DFT results

compound	symmetry	theory	remark	ΔH_mix relative to KLi3PbO4 (P-1) and NaLi3PbO4 (P-1) [meV per atom]
Pb2Li6NaKO8	P1	AM05	doubtful: it includes the strain energy of another functional's geometry	5.994